{"compound": "apatite-type Ba5FO12V3", "method": "DFT (r2SCAN)", "vibrational free energy (50 K) [meV/atom]": 59, "vibrational free energy (100 K) [meV/atom]": 56, "vibrational free energy (200 K) [meV/atom]": 42, "vibrational free energy (298 K) [meV/atom]": 19, "vibrational free energy (600 K) [meV/atom]": -89, "vibrational free energy (1000 K) [meV/atom]": -287}
{"compound": "rhombohedral CuIn4MnS8", "space_group": "R3m", "method": "DFT (r2SCAN)", "vibrational free energy (50 K) [meV/atom]": 35, "vibrational free energy (100 K) [meV/atom]": 31, "vibrational free energy (200 K) [meV/atom]": 13, "vibrational free energy (298 K) [meV/atom]": -15, "vibrational free energy (600 K) [meV/atom]": -143, "vibrational free energy (1000 K) [meV/atom]": -372}
{"compound": "monoclinic BaCuO6Te2", "space_group": "C2/c", "method": "DFT (r2SCAN)", "vibrational free energy (50 K) [meV/atom]": 57, "vibrational free energy (100 K) [meV/atom]": 53, "vibrational free energy (200 K) [meV/atom]": 38, "vibrational free energy (298 K) [meV/atom]": 14, "vibrational free energy (600 K) [meV/atom]": -96, "vibrational free energy (1000 K) [meV/atom]": -298}
{"compound": "orthorhombic La2OS2", "space_group": "Cmc21", "method": "DFT (r2SCAN)", "vibrational free energy (50 K) [meV/atom]": 36, "vibrational free energy (100 K) [meV/atom]": 33, "vibrational free energy (200 K) [meV/atom]": 16, "vibrational free energy (298 K) [meV/atom]": -11, "vibrational free energy (600 K) [meV/atom]": -137, "vibrational free energy (1000 K) [meV/atom]": -362}
{"compound": "Ag7NiF12", "space_group": "R-3", "method": "r²SCAN+U", "vibrational free energy (50 K) [meV/atom]": 33, "vibrational free energy (100 K) [meV/atom]": 28, "vibrational free energy (200 K) [meV/atom]": 6, "vibrational free energy (298 K) [meV/atom]": -26, "vibrational free energy (600 K) [meV/atom]": -165, "vibrational free energy (1000 K) [meV/atom]": -409}
{"compound": "trigonal Gd2GeI2", "space_group": "P-3m1", "method": "r²SCAN+rVV10", "vibrational free energy (50 K) [meV/atom]": 18, "vibrational free energy (100 K) [meV/atom]": 11, "vibrational free energy (200 K) [meV/atom]": -18, "vibrational free energy (298 K) [meV/atom]": -59, "vibrational free energy (600 K) [meV/atom]": -228, "vibrational free energy (1000 K) [meV/atom]": -512}
{"compound": "rhombohedral MgNZr2", "space_group": "R-3m", "method": "DFT (r2SCAN)", "vibrational free energy (50 K) [meV/atom]": 46, "vibrational free energy (100 K) [meV/atom]": 44, "vibrational free energy (200 K) [meV/atom]": 32, "vibrational free energy (298 K) [meV/atom]": 10, "vibrational free energy (600 K) [meV/atom]": -97, "vibrational free energy (1000 K) [meV/atom]": -297}
{"compound": "Mg2NiNb2O8", "space_group": "C2/c", "method": "r²SCAN+U", "vibrational free energy (50 K) [meV/atom]": 72, "vibrational free energy (100 K) [meV/atom]": 71, "vibrational free energy (200 K) [meV/atom]": 64, "vibrational free energy (298 K) [meV/atom]": 50, "vibrational free energy (600 K) [meV/atom]": -27, "vibrational free energy (1000 K) [meV/atom]": -185}
{"compound": "rhombohedral P3Sn", "space_group": "R-3m", "method": "DFT (r2SCAN)", "vibrational free energy (50 K) [meV/atom]": 42, "vibrational free energy (100 K) [meV/atom]": 39, "vibrational free energy (200 K) [meV/atom]": 24, "vibrational free energy (298 K) [meV/atom]": -1, "vibrational free energy (600 K) [meV/atom]": -118, "vibrational free energy (1000 K) [meV/atom]": -332}
{"compound": "rhombohedral In3S8TiY3", "space_group": "R-3m", "method": "r²SCAN+rVV10", "vibrational free energy (50 K) [meV/atom]": 30, "vibrational free energy (100 K) [meV/atom]": 25, "vibrational free energy (200 K) [meV/atom]": 4, "vibrational free energy (298 K) [meV/atom]": -28, "vibrational free energy (600 K) [meV/atom]": -168, "vibrational free energy (1000 K) [meV/atom]": -414}
{"compound": "fluorite-type NiSi2", "method": "DFT (r2SCAN)", "vibrational free energy (50 K) [meV/atom]": 53, "vibrational free energy (100 K) [meV/atom]": 51, "vibrational free energy (200 K) [meV/atom]": 43, "vibrational free energy (298 K) [meV/atom]": 25, "vibrational free energy (600 K) [meV/atom]": -68, "vibrational free energy (1000 K) [meV/atom]": -248}
{"compound": "KGa(SO4)2", "space_group": "C2/m", "method": "DFT (r2SCAN)", "vibrational free energy (50 K) [meV/atom]": 92, "vibrational free energy (100 K) [meV/atom]": 90, "vibrational free energy (200 K) [meV/atom]": 80, "vibrational free energy (298 K) [meV/atom]": 65, "vibrational free energy (600 K) [meV/atom]": -15, "vibrational free energy (1000 K) [meV/atom]": -171}
{"compound": "cubic Cu4InSc", "space_group": "F-43m", "method": "DFT (r2SCAN)", "vibrational free energy (50 K) [meV/atom]": 29, "vibrational free energy (100 K) [meV/atom]": 26, "vibrational free energy (200 K) [meV/atom]": 7, "vibrational free energy (298 K) [meV/atom]": -23, "vibrational free energy (600 K) [meV/atom]": -157, "vibrational free energy (1000 K) [meV/atom]": -395}
{"compound": "tetragonal CaMg2NSb", "space_group": "P4/mmm", "method": "DFT (r2SCAN)", "vibrational free energy (50 K) [meV/atom]": 43, "vibrational free energy (100 K) [meV/atom]": 41, "vibrational free energy (200 K) [meV/atom]": 26, "vibrational free energy (298 K) [meV/atom]": 3, "vibrational free energy (600 K) [meV/atom]": -111, "vibrational free energy (1000 K) [meV/atom]": -320}
{"compound": "Fe2VAl", "space_group": "Fm-3m", "method": "DFT (r2SCAN)", "vibrational free energy (50 K) [meV/atom]": 54, "vibrational free energy (100 K) [meV/atom]": 53, "vibrational free energy (200 K) [meV/atom]": 46, "vibrational free energy (298 K) [meV/atom]": 29, "vibrational free energy (600 K) [meV/atom]": -59, "vibrational free energy (1000 K) [meV/atom]": -235}
{"compound": "tetragonal AgAsIn2S2", "space_group": "I-4m2", "method": "r²SCAN+rVV10", "vibrational free energy (50 K) [meV/atom]": 29, "vibrational free energy (100 K) [meV/atom]": 22, "vibrational free energy (200 K) [meV/atom]": -2, "vibrational free energy (298 K) [meV/atom]": -36, "vibrational free energy (600 K) [meV/atom]": -185, "vibrational free energy (1000 K) [meV/atom]": -442}